Q: What does HSE06 on r2SCAN+rVV10 geometries give for polar orthorhombic (Pca21) HfO2 with Pb on 6.25% of the cation sites and compensating vacancies on 3.12% of the O sites (no applied stress, one quasirandom Hf30Pb2O62 supercell, single-domain homogeneous reversal by way of the T phase (P4_2/nmc)) (remark: the tetragonal structure is distorted)?
A: The calculated energy gap (at the transition state) is 4.1 eV.

Q: What does HSE06 on r2SCAN+rVV10 geometries give for P42/nmc-phase ZrO2 whose cation sites are 6.25% Er and whose O sites are 1.56% vacant, the vacancies compensating the dopant (lattice-matched to the polar phase's (001) plane under +2% biaxial strain, own minimum-energy orientation, cation disorder from a single Zr30Er2O63 SQS) (remark: not checked against measurements; the tetragonal cell is distorted, and is tetragonal only on average; 4f levels left out)?
A: The calculated energy gap (counting any defect levels) is 5.6 eV.

Q: What does HSE06 on r2SCAN+rVV10 geometries give for Hf0.5Zr0.5O2 (Pca2₁) doped with Ge at 9.38% of the cation sublattice (no applied stress, one quasirandom Zr15Hf14Ge3O64 supercell, single-domain homogeneous reversal by way of the T phase (P4_2/nmc))?
A: The calculated energy gap (at the transition state) is 5.8 eV.

Q: What does r2SCAN+rVV10 give for polar orthorhombic (Pca21) Hf0.5Zr0.5O2 with Ge on 6.25% of the cation sites (clamped to the polar phase's (111) plane at -1% biaxial strain, in its own lowest orientation, one quasi-random Hf15Zr15Ge2O64 cell) (remark: not checked against measurements)?
A: The calculated energy gap (counting any defect levels) is 4.4 eV.

Task: estimate the hybrid DFT (HSE06) result for wurtzite GaN alloyed with Gd at 8.33% of the cation sites (relaxed lattice parameters and positions (zero stress), one Ga44Gd4N48 SQS, no configurational averaging) (remark: this method missed its lab check; 4f levels left out).
Answer: calculated energy gap (counting any defect levels) 3.1 eV

Q: What does DFT-PBEsol give for tetragonal (P42/nmc) Hf0.5Zr0.5O2 with Ge on 3.12% of the cation sites and uncompensated vacancies on 1.56% of the O sites (stress-free, one quasi-random Zr16Hf15GeO63 cell) (remark: not checked against measurements; the tetragonal cell is distorted, and is tetragonal only on average)?
A: The calculated energy gap (counting any defect levels) is 2.8 eV.

Q: What does DFT-PBEsol give for layered hexagonal AlN doped with 16.7 cat% Lu, held flat (pinned to the wurtzite polymorph's (0001) surface mesh, biaxial in-plane strain of +2%, cation disorder from a single Al40Lu8N48 SQS) (remark: the same calculation in HSE06 missed its lab check)?
A: The calculated energy gap (counting any defect levels) is 2.1 eV.

Task: estimate the HSE06 on r2SCAN+rVV10 geometries result for polar orthorhombic (Pca21) HfO2 with Ca on 6.25% of the cation sites and compensating vacancies on 3.12% of the O sites (stress-free, one quasi-random Hf30Ca2O62 cell, lowest unconstrained path found for polarization reversal in 32 formula units).
Answer: calculated energy gap (at the transition state) 5.2 eV

Task: estimate the DFT (LDA) result for B1-phase AlN with Li occupying 4.17% and V occupying 4.17% of cation sites (relaxed lattice parameters and positions (zero stress), one Al44Li2V2N48 SQS, no configurational averaging) (remark: the same calculation in HSE06 missed its lab check).
Answer: calculated energy gap (counting any defect levels) 0.5 eV

Task: estimate the HSE06 on r2SCAN+rVV10 geometries result for layered hexagonal Al0.67Sc0.33N doped with 16.7 cat% B, held flat (pinned to the wurtzite polymorph's (0001) surface mesh, biaxial in-plane strain of -2%, cation disorder from a single Al24Sc16B8N48 SQS) (remark: this method missed its lab check).
Answer: calculated energy gap (counting any defect levels) 3.0 eV

Task: estimate the HSE06 on r2SCAN+rVV10 geometries result for polar orthorhombic (Pca21) ZrO2 with B on 12.5% of the cation sites and compensating vacancies on 3.12% of the O sites (σ = 0, Zr28B4O62 SQS (one configuration), homogeneous P reversal through Pbcm, O anions traversing the metal planes) (remark: the polar phase is strongly distorted).
Answer: calculated energy gap (at the transition state) 5.0 eV

Q: What does HSE06 on r2SCAN+rVV10 geometries give for zinc blende AlN with Sr on 16.7% of the cation sites and Zr on 16.7% of the cation sites (stress-free, one quasi-random Al32Sr8Zr8N48 cell) (remark: this method missed its lab check)?
A: The calculated energy gap (counting any defect levels) is 2.8 eV.

Q: What does HSE06 on r2SCAN+rVV10 geometries give for w-Al0.75Sc0.25N with Ca at 6.25% of the metal sites and charge-balancing vacancies at 2.08% of the N sites (σ = 0, Al33Sc12Ca3N47 SQS (one configuration), homogeneous P reversal, wurtzite → h-BN-like → inverted wurtzite)?
A: The calculated energy gap (at the transition state) is 2.3 eV.

Q: What does DFT (LDA) give for an antiparallel bilayer of boron phosphide on WS2 in AbA Cb stacking (stacking listed bottom to top, anions in uppercase, layers strained to a common in-plane lattice constant) (remark: not checked against measurements)?
A: The calculated energy gap is 0.8 eV.

Q: What does HSE06 on r2SCAN+rVV10 geometries give for anatase-type TiO2 with Si occupying 3 of the Ti sites in 8 formula units (P2, one SQS, σ_ij = 0) (remark: not checked against measurements)?
A: The calculated energy gap is 3.6 eV.

Q: What does hybrid DFT (HSE06) give for P42/nmc-phase HfO2 whose cation sites are 6.25% Be and whose O sites are 3.12% vacant, the vacancies compensating the dopant (relaxed lattice parameters and positions (zero stress), one Hf30Be2O62 SQS, no configurational averaging) (remark: not checked against measurements; the tetragonal cell is distorted, and is tetragonal only on average)?
A: The calculated energy gap (counting any defect levels) is 5.8 eV.